DFT results

AuClF (C2/c) by LDA (remark: doubtful: it includes the strain energy of another functional's geometry) -> energy of mixing from AuF2 and AuCl2 in the Cmce structure -7.903 meV/atom